Calculated properties

## CmFe2AsN [Cmcm]
DFT-r2SCAN results
mean Bader basin volume (Cm): 17.9 Å³
mean Bader basin volume (Fe): 11.6 Å³
mean Bader basin volume (As): 19.0 Å³
mean Bader basin volume (N): 12.4 Å³

## Ag<sub>2</sub>BiSbSe<sub>4</sub> [#119]
DFT-r2SCAN results
mean Bader basin volume (Ag): 20.3 Å³
mean Bader basin volume (Bi): 23.0 Å³
mean Bader basin volume (Sb): 22.5 Å³
mean Bader basin volume (Se): 27.3 Å³

## Y<sub>3</sub>MgN [#167]
DFT-r2SCAN results
mean Bader basin volume (Y): 21.1 Å³
mean Bader basin volume (Mg): 35.6 Å³
mean Bader basin volume (N): 16.9 Å³

## Ca<sub>3</sub>Pt<sub>8</sub>Au [#160]
DFT-r2SCAN results
mean Bader basin volume (Ca): 12.4 Å³
mean Bader basin volume (Pt): 20.0 Å³
mean Bader basin volume (Au): 21.2 Å³

## RhGa<sub>2</sub>Ge [#63]
DFT-r2SCAN results
mean Bader basin volume (Rh): 17.9 Å³
mean Bader basin volume (Ga): 15.0 Å³
mean Bader basin volume (Ge): 16.4 Å³

## Rb2TlPaI8 [P-1]
r2SCAN+rVV10 results
mean Bader basin volume (Rb): 29.6 Å³
mean Bader basin volume (Tl): 35.8 Å³
mean Bader basin volume (Pa): 20.9 Å³
mean Bader basin volume (I): 52.5 Å³

## Ba5In4Bi5 [P4nc]
r2SCAN+rVV10 results
mean Bader basin volume (Ba): 30.4 Å³
mean Bader basin volume (In): 29.5 Å³
mean Bader basin volume (Bi): 47.8 Å³

## Sc<sub>2</sub>Rh<sub>3</sub>Sn [#164]
DFT-r2SCAN results
mean Bader basin volume (Sc): 9.9 Å³
mean Bader basin volume (Rh): 20.5 Å³
mean Bader basin volume (Sn): 17.3 Å³

## Pt₂CuB [Cmcm]
DFT-r2SCAN results
mean Bader basin volume (Pt): 16.6 Å³
mean Bader basin volume (Cu): 10.2 Å³
mean Bader basin volume (B): 6.2 Å³

## YScZn [#62]
DFT-r2SCAN results
mean Bader basin volume (Y): 18.7 Å³
mean Bader basin volume (Sc): 16.0 Å³
mean Bader basin volume (Zn): 34.4 Å³

## Nb<sub>3</sub>Ru<sub>4</sub>Ga [#166]
DFT-r2SCAN results
mean Bader basin volume (Nb): 12.9 Å³
mean Bader basin volume (Ru): 17.6 Å³
mean Bader basin volume (Ga): 12.1 Å³

## Mn<sub>3</sub>S<sub>4</sub> [#227]
DFT-r2SCAN results
mean Bader basin volume (Mn): 11.4 Å³
mean Bader basin volume (S): 24.6 Å³

## LaTi2Pt2 [I4/mmm]
DFT-r2SCAN results
mean Bader basin volume (La): 22.6 Å³
mean Bader basin volume (Ti): 11.1 Å³
mean Bader basin volume (Pt): 29.4 Å³

## Li<sub>4</sub>Yb(BO<sub>3</sub>)<sub>2</sub> [#58]
DFT-r2SCAN results
mean Bader basin volume (Li): 3.0 Å³
mean Bader basin volume (Yb): 14.5 Å³
mean Bader basin volume (B): 1.7 Å³
mean Bader basin volume (O): 16.7 Å³

## La<sub>8</sub>CoGa<sub>2</sub> [#12]
DFT-r2SCAN results
mean Bader basin volume (La): 29.3 Å³
mean Bader basin volume (Co): 28.2 Å³
mean Bader basin volume (Ga): 33.0 Å³

## Sc<sub>5</sub>SiS<sub>4</sub> [#87]
DFT-r2SCAN results
mean Bader basin volume (Sc): 10.9 Å³
mean Bader basin volume (Si): 28.2 Å³
mean Bader basin volume (S): 25.1 Å³

## Mg<sub>2</sub>AgAuGa [#11]
DFT-r2SCAN results
mean Bader basin volume (Mg): 6.6 Å³
mean Bader basin volume (Ag): 26.2 Å³
mean Bader basin volume (Au): 33.3 Å³
mean Bader basin volume (Ga): 18.5 Å³

## LaHfCo<sub>6</sub>B<sub>4</sub> [#47]
DFT-r2SCAN results
mean Bader basin volume (La): 17.2 Å³
mean Bader basin volume (Hf): 12.7 Å³
mean Bader basin volume (Co): 11.0 Å³
mean Bader basin volume (B): 8.4 Å³

## MnHfN<sub>2</sub> [#141]
DFT-r2SCAN results
mean Bader basin volume (Mn): 9.7 Å³
mean Bader basin volume (Hf): 10.2 Å³
mean Bader basin volume (N): 12.6 Å³

## KCa(NH<sub>2</sub>)<sub>3</sub> [#14]
DFT-r2SCAN results
mean Bader basin volume (K): 20.8 Å³
mean Bader basin volume (Ca): 12.6 Å³
mean Bader basin volume (N): 19.0 Å³
mean Bader basin volume (H): 5.1 Å³

## Ba<sub>2</sub>PdAg<sub>3</sub> [#69]
DFT-r2SCAN results
mean Bader basin volume (Ba): 28.2 Å³
mean Bader basin volume (Pd): 29.9 Å³
mean Bader basin volume (Ag): 28.6 Å³

## HgIn3Br3 [R-3]
r2SCAN+rVV10 results
mean Bader basin volume (Hg): 34.5 Å³
mean Bader basin volume (In): 26.8 Å³
mean Bader basin volume (Br): 36.5 Å³

## La<sub>2</sub>Ga<sub>3</sub>Ge [#187]
DFT-r2SCAN results
mean Bader basin volume (La): 24.1 Å³
mean Bader basin volume (Ga): 22.6 Å³
mean Bader basin volume (Ge): 25.3 Å³

## Ba<sub>6</sub>Pd<sub>2</sub>O [#14]
DFT-r2SCAN results
mean Bader basin volume (Ba): 38.0 Å³
mean Bader basin volume (Pd): 46.3 Å³
mean Bader basin volume (O): 17.4 Å³

## AgVP<sub>2</sub>Se<sub>6</sub> [#1]
r2SCAN+rVV10 results
mean Bader basin volume (Ag): 19.4 Å³
mean Bader basin volume (V): 11.0 Å³
mean Bader basin volume (P): 14.7 Å³
mean Bader basin volume (Se): 29.1 Å³

## Hf2ZrMo [P4/mmm]
DFT-r2SCAN results
mean Bader basin volume (Hf): 18.7 Å³
mean Bader basin volume (Zr): 22.0 Å³
mean Bader basin volume (Mo): 22.9 Å³

## BaBiIO6 [P312]
DFT-r2SCAN results
mean Bader basin volume (Ba): 27.0 Å³
mean Bader basin volume (Bi): 19.7 Å³
mean Bader basin volume (I): 8.6 Å³
mean Bader basin volume (O): 16.8 Å³

## CaIr2Ge2 [P4/nmm]
DFT-r2SCAN results
mean Bader basin volume (Ca): 13.0 Å³
mean Bader basin volume (Ir): 23.3 Å³
mean Bader basin volume (Ge): 15.2 Å³

## La3RuAg [Pnma]
DFT-r2SCAN results
mean Bader basin volume (La): 27.2 Å³
mean Bader basin volume (Ru): 30.7 Å³
mean Bader basin volume (Ag): 36.1 Å³

## Na<sub>3</sub>MnSc<sub>3</sub>Se<sub>8</sub> [#166]
DFT-r2SCAN results
mean Bader basin volume (Na): 9.5 Å³
mean Bader basin volume (Mn): 10.9 Å³
mean Bader basin volume (Sc): 10.7 Å³
mean Bader basin volume (Se): 35.4 Å³

## Hf<sub>2</sub>MnB<sub>2</sub> [#127]
DFT-r2SCAN results
mean Bader basin volume (Hf): 12.1 Å³
mean Bader basin volume (Mn): 13.8 Å³
mean Bader basin volume (B): 11.7 Å³

## NiIr3Zn4 [I4/mmm]
DFT-r2SCAN results
mean Bader basin volume (Ni): 11.9 Å³
mean Bader basin volume (Ir): 17.8 Å³
mean Bader basin volume (Zn): 9.9 Å³